Simulation summary

At the optB88-vdW level, germanium at the phosphorus position (Ge$_{\mathrm{P}}$) in H$_{3}$Sn$_{2}$PCO$_{3}$Cl$_{2}$ in P-1, triclinic (1 out of 4) shows a total spin magnetic moment of the cell of 1 μ_B and a max. atomic spin moment m$_{s}$ of 0.362 μ_B.
At the DFT (PBEsol) level, manganese at the vanadium position (Mn$_{\mathrm{V}}$) in O$_{3}$TiV in R3c, rhombohedral (1 out of 8) shows a total spin magnetic moment of the cell of 2 μ_B and a max. atomic spin moment m$_{s}$ of 3.985 μ_B.
According to PBEsol+D3(BJ), a neutral tin vacancy (V$_{\mathrm{Sn}}$) in CdGeO$_{5}$Sn in C2/c, monoclinic (cell size N$_{atoms}$ = 32) has a total spin magnetic moment of the cell of 4 μ_B and a max. atomic spin moment m$_{s}$ of 0.872 μ_B.
According to DFT (PBEsol), Pb_Sn in sodium cobalt tin oxide (Na2CoSnO4) in P2/m, No. 10 (substitution level 1/4) has a total spin magnetic moment of the cell of 12.06 μ_B and a max. atomic spin moment m$_{s}$ of 2.557 μ_B.
At the SOGGA level, a neutral titanium vacancy (V$_{\mathrm{Ti}}$) in O$_{4}$PbTi in I4$_{1}$md, tetragonal (cell size N$_{atoms}$ = 24) (remark: doubtful: the cell's symmetry or starting geometry may have kept it from a lower structure) shows a total spin magnetic moment of the cell of 4 μ_B.
According to r2SCAN meta-GGA, lutetium at the hafnium position (Lu$_{\mathrm{Hf}}$) (8-fold site) in GeHf$_{3}$O$_{8}$ in I-42m, tetragonal (1 out of 12) has a total spin magnetic moment of the cell of 0.915 μ_B and a max. atomic spin moment m$_{s}$ of 0.075 μ_B.
According to DFT-LDA, oxygen at the fluorine position (O$_{\mathrm{F}}$) in FLi in I4/mmm, tetragonal (25% O-doped, under -1.6% (001) epitaxial strain) has a total spin magnetic moment of the cell of 1 μ_B and a max. atomic spin moment m$_{s}$ of 0.487 μ_B.
According to r2SCAN+D3(BJ), aluminum at the copper position (Al$_{\mathrm{Cu}}$) in orthorhombic CuGeO$_{3}$ in Pmma, orthorhombic (1 out of 8) (remark: not the ground state) has a total spin magnetic moment of the cell of 6 μ_B and a max. atomic spin moment m$_{s}$ of 0.680 μ_B.
According to DFT-LDA, sulfur at the bromine position (S$_{\mathrm{Br}}$) (next to 2 Ge and 1 Mn) in Br$_{6}$GeMn$_{2}$ in C2/m, monoclinic (1 out of 24) has a total spin magnetic moment of the cell of 39 μ_B and a max. atomic spin moment m$_{s}$ of 4.572 μ_B.
According to DFT (PBEsol), chlorine at the oxygen position (Cl$_{\mathrm{O}}$) (3-fold site) in O$_{5}$V$_{2}$ in C2/m, monoclinic (1 out of 20) has a total spin magnetic moment of the cell of 1 μ_B and a max. atomic spin moment m$_{s}$ of 0.161 μ_B.
According to r2SCAN+D3(BJ)-ATM, sodium at the tin position (Na$_{\mathrm{Sn}}$) in α-PbO2-type O$_{2}$Sn in Pbcn, orthorhombic (1 out of 8) has a total spin magnetic moment of the cell of 3 μ_B and a max. atomic spin moment m$_{s}$ of 0.694 μ_B.
At the r2SCAN+D3(BJ) level, a neutral lithium vacancy (V$_{\mathrm{Li}}$) in LiO$_{8}$W$_{2}$Y in P2/c, monoclinic (cell size N$_{atoms}$ = 48) shows a total spin magnetic moment of the cell of 1 μ_B and a max. atomic spin moment m$_{s}$ of 0.240 μ_B.
At the r2SCAN meta-GGA level, gallium at the germanium position (Ga$_{\mathrm{Ge}}$) in GeMoO$_{8}$Y$_{2}$ in I-4, tetragonal (1 out of 4) shows a total spin magnetic moment of the cell of 1 μ_B and a max. atomic spin moment m$_{s}$ of 0.170 μ_B.
According to mTASK, bismuth at the platinum position (Bi$_{\mathrm{Pt}}$) in half-Heusler GePtTi in F-43m, cubic (12.5% Bi substitution) (remark: doubtful: the moment doesn't fit the electron count, so bands are partly filled on this k-mesh) has a total spin magnetic moment of the cell of 3.889 μ_B and a max. atomic spin moment m$_{s}$ of 0.987 μ_B.
At the GAM level, a neutral indium vacancy (V$_{\mathrm{In}}$) (site 6 of 7) in GaIn$_{7}$Se$_{6}$Te$_{2}$ in P3m1, trigonal (cell size N$_{atoms}$ = 48) (remark: doubtful) shows a total spin magnetic moment of the cell of 0.334 μ_B and a max. atomic spin moment m$_{s}$ of 0.019 μ_B.
At the PBEsol+D3 level, mercury at the boron position (Hg$_{\mathrm{B}}$) in cubic BN (1 out of 27) (remark: doubtful: the moment doesn't fit the electron count, so bands are partly filled on this k-mesh) shows a total spin magnetic moment of the cell of 0.526 μ_B and a max. atomic spin moment m$_{s}$ of 0.082 μ_B.